Calculated properties

compound & space group & system & functional & remark & result \\
\hline
gallium nitride GaN & - & P-on-Ga substitution, chemical potentials referenced to the elemental phases & rev-vdW-DF2 with HSE06 band edges & not checked against measurements & defect formation energy with E$_{F}$ halfway between the VBM and CBM 0.27 eV; ground-state defect charge for E$_{F}$ − E$_{V}$ = E$_{g}$/2 2 e \\
wurtzite CdS & - & Hf-on-Cd substitution, chemical potentials referenced to the elemental phases & HSE & a hybrid suits this metal reservoir poorly; not checked against measurements & defect formation energy with E$_{F}$ halfway between the VBM and CBM -2.04 eV; ground-state defect charge for E$_{F}$ − E$_{V}$ = E$_{g}$/2 2 e; formation energy (charge +2, Fermi level at VBM) -4.26 eV \\
trigonal Te & P3$_{1}$21, No. 152 & Si interstitial, chemical potentials referenced to the elemental phases & r2SCAN+rVV10 with HSE06 band edges & an unsure finite-size correction; a lower state may be missing; not checked against measurements & defect formation energy with E$_{F}$ halfway between the VBM and CBM 1.91 eV; ground-state defect charge for E$_{F}$ − E$_{V}$ = E$_{g}$/2 0.00 e \\
α-Al$_{2}$O$_{3}$ & R$\bar{3}$c, No. 167 & Be-on-Al substitution, chemical potentials referenced to the elemental phases & HSE & not checked against measurements & defect formation energy with E$_{F}$ halfway between the VBM and CBM 1.81 eV; ground-state defect charge for E$_{F}$ − E$_{V}$ = E$_{g}$/2 -1 e; formation energy (charge +1, Fermi level at VBM) 3.85 eV; formation energy (charge 0, Fermi level at VBM) 4.66 eV; formation energy (charge -1, Fermi level at VBM) 5.86 eV \\
monoclinic HfO2 & P21/c & Nb on Hf's site, with the pure elements as reservoirs & HSE & a hybrid suits this metal reservoir poorly; not checked against measurements & defect formation energy with E$_{F}$ halfway between the VBM and CBM 2.40 eV; ground-state defect charge for E$_{F}$ − E$_{V}$ = E$_{g}$/2 1 e; formation energy (charge +1, Fermi level at VBM) -0.44 eV; formation energy (charge 0, Fermi level at VBM) 3.31 eV; formation energy (charge -1, Fermi level at VBM) 7.82 eV \\
rhombohedral BaTiO$_{3}$ & - & F interstitial, chemical potentials referenced to the elemental phases & HSE & a lower state may be missing; not checked against measurements & defect formation energy with E$_{F}$ halfway between the VBM and CBM -0.44 eV; ground-state defect charge for E$_{F}$ − E$_{V}$ = E$_{g}$/2 1 e; formation energy (charge +1, Fermi level at VBM) -2.58 eV; formation energy (charge -1, Fermi level at VBM) 3.03 eV \\
Y$_{3}$Al$_{5}$O$_{12}$ garnet & - & Na-on-Al substitution, Wyckoff 16a site with 6 O neighbours, mean distance 1.92 Å, chemical potentials set to the elemental phases & HSE & a lower state may be missing; not checked against measurements & defect formation energy with E$_{F}$ halfway between the VBM and CBM 5.98 eV; ground-state defect charge for E$_{F}$ − E$_{V}$ = E$_{g}$/2 -2 e; formation energy (charge -2, Fermi level at VBM) 12.27 eV \\
2H-MoTe$_{2}$ & P6$_{3}$/mmc, No. 194 & Bi-on-Te substitution, chemical potentials referenced to the elemental phases & HSE & not checked against measurements & defect formation energy with E$_{F}$ halfway between the VBM and CBM 1.23 eV; ground-state defect charge for E$_{F}$ − E$_{V}$ = E$_{g}$/2 -1 e; formation energy (charge 0, Fermi level at VBM) 1.67 eV; formation energy (charge -1, Fermi level at VBM) 1.83 eV \\
m-ZrO$_{2}$ & - & B-on-Zr substitution, chemical potentials referenced to the elemental phases & HSE & a hybrid suits this metal reservoir poorly; not checked against measurements & defect formation energy with E$_{F}$ halfway between the VBM and CBM 5.42 eV; ground-state defect charge for E$_{F}$ − E$_{V}$ = E$_{g}$/2 -1 e; formation energy (charge -1, Fermi level at VBM) 8.06 eV \\
cassiterite (SnO$_{2}$) & - & Br-on-O substitution, chemical potentials referenced to the elemental phases & HSE & not checked against measurements & defect formation energy with E$_{F}$ halfway between the VBM and CBM 4.00 eV; ground-state defect charge for E$_{F}$ − E$_{V}$ = E$_{g}$/2 1 e; formation energy (charge +1, Fermi level at VBM) 2.57 eV \\
rutile TiO$_{2}$ & - & H interstitial, chemical potentials referenced to the elemental phases & HSE & not checked against measurements & defect formation energy with E$_{F}$ halfway between the VBM and CBM -1.22 eV; ground-state defect charge for E$_{F}$ − E$_{V}$ = E$_{g}$/2 1 e; formation energy (charge +1, Fermi level at VBM) -2.93 eV; formation energy (charge 0, Fermi level at VBM) 0.26 eV \\
tetragonal PbTiO$_{3}$ & - & Cu-on-Ti substitution, chemical potentials referenced to the elemental phases & r2SCAN with HSE06 band edges & not checked against measurements & defect formation energy with E$_{F}$ halfway between the VBM and CBM 7.80 eV; ground-state defect charge for E$_{F}$ − E$_{V}$ = E$_{g}$/2 -2 e \\